r²SCAN+rVV10//rev-vdW-DF2 gives bond cleavage in adsorbed MoOBr3 yielding MoOBr2* + Br* on the Mo/Si termination of tetragonal MoSi2(110) (remark: the same calculation in rev-vdW-DF2 missed its lab check) an activation barrier from the adsorbed reactant of 0.17 eV.

optB88-vdW//rev-vdW-DF2 predicts that the formation of PH* and H* from PH2* on the Mo/N-terminated β-Mo2N(001) slab (remark: the same calculation in rev-vdW-DF2 missed its lab check; the saddle is mainly another motion than the bond's breaking) has an activation barrier from the adsorbed reactant of 0.06 eV.

rev-vdW-DF2 predicts that the dissociation of adsorbed Ta(CH3)(NH3)Cl2 to adsorbed Ta(NH3)Cl2 and CH3 on N-terminated ε-TaN(10-11) (remark: this method missed its lab check) has an activation barrier from the adsorbed reactant of 0.45 eV.

optB88-vdW//rev-vdW-DF2 predicts that the dissociation of CF3CO* into CF3* and CO* on the Rh(111) surface precovered with CO at 4.0 nm⁻² (1.01 nm² cell) (remark: the same calculation in rev-vdW-DF2 missed its lab check on clean surfaces' barriers) has an activation barrier from the adsorbed reactant of 1.41 eV, a reverse activation barrier from the separately adsorbed products of 2.16 eV and an energy of the transition state less that on the clean surface, both relative to the gas of 0.06 eV.

rev-vdW-DF2 gives the reaction WBr5* → WBr4* + Br* on Si-terminated tetragonal WSi2(112) (remark: this method missed its lab check; the barrier may be too low, as DFT didn't follow the whole path) an activation barrier from the adsorbed reactant of 0.11 eV and an energy of the transition state relative to the gas-phase reactant of -3.30 eV.

RPBE//rev-vdW-DF2 predicts that the reaction Ni(iPr-dad)2* → Ni(CH3CH(CH3)NCHCHNC(CH3)CH3)(iPr-dad)* + H* on Ni/Si-terminated NiSi(111) precovered with 13.0 Si per nm² (1.54 nm² cell, iPr-dad: 1,4-diisopropyl-1,4-diazabutadiene) (remark: the search may have missed a lower arrangement of the layer; the reactant is unbound in this method, so this means little) has an activation barrier from the adsorbed reactant of 0.96 eV.

optB88-vdW//rev-vdW-DF2 predicts that the loss of one H atom from adsorbed CH3N(CH3)CH2CN(CH3)CH3 to the Ni(111) surface, leaving CH3N(CH2)CH2CN(CH3)CH3* and H* (remark: the same calculation in rev-vdW-DF2 missed its lab check) has an activation barrier from the adsorbed reactant of 0.86 eV.

r²SCAN+rVV10//rev-vdW-DF2 predicts that the reaction Al(CH3CH(CH2)CH3)Cl2* → AlCl2* + CH3CH(CH2)CH3* on Al-terminated Al3Ta(110) (remark: the same calculation in rev-vdW-DF2 missed its lab check; the top lies below the separated reactants or products) has an activation barrier from the adsorbed reactant of 0.55 eV and an energy of the transition state relative to the gas-phase reactant of -1.73 eV.

rev-vdW-DF2 predicts that Al(Me-amd)Cl2(a) → AlCl2(a) + Me-amd(a) over CoAl(110) with Al/Co termination (Me-amd: N,N'-dimethylacetamidinate) (remark: this method missed its lab check) has an activation barrier from the adsorbed reactant of 0.17 eV and an energy of the transition state relative to the gas-phase reactant of -1.85 eV.

RPBE//rev-vdW-DF2 predicts that dissociation of adsorbed SiCl2I2 into SiCl2I* and I* on Si-terminated NiSi2(111) (remark: the reactant is unbound in this method, so this means little) has an activation barrier from the adsorbed reactant of 0.59 eV.

r²SCAN+rVV10//rev-vdW-DF2 gives bond scission in adsorbed SiCl2I2 yielding SiCl2I* + I* on the Si/Ti-terminated (131) plane of the C54 polymorph of TiSi2 (Miller indices for a < b < c) (remark: the same calculation in rev-vdW-DF2 missed its lab check; an adsorbate has partly split; it probably has a faster way to split) an activation barrier from the adsorbed reactant of 0.00 eV.

optB88-vdW//rev-vdW-DF2 predicts that Al(C2H5)Br2_ad → Al(C2H5)Br_ad + Br_ad on Al-terminated γ-TiAl (110) (remark: the same calculation in rev-vdW-DF2 missed its lab check; the top lies below the separated reactants or products) has an activation barrier from the adsorbed reactant of 0.09 eV and an energy of the transition state relative to the gas-phase reactant of -1.79 eV.

RPBE//rev-vdW-DF2 gives the loss of one H atom from adsorbed NH2NH to the W(110) surface, leaving NH2N* and H* an activation barrier from the adsorbed reactant of 1.12 eV.

rev-vdW-DF2 predicts that Al–CH3CH(CH3)O bond cleavage in Al(CH3CH(CH3)O)* to give Al* + CH3CH(CH3)O* on the Al-terminated (110) surface of Al3Ti (remark: this method missed its lab check) has an activation barrier from the adsorbed reactant of 0.50 eV.

rev-vdW-DF2 predicts that the reaction cyclo[CCHCHCHCH]* → CHCHCHCHC* on Si-terminated TiSi(210) (axes b < c < a) (remark: this method missed its lab check; a much lower path may exist) has an activation barrier from the adsorbed reactant of 1.72 eV.

rev-vdW-DF2 predicts that the reaction AlCpCl* → AlCl* + (Cp)* on Al/Ni-terminated NiAl(110) (remark: this method missed its lab check) has an activation barrier from the adsorbed reactant of 0.40 eV.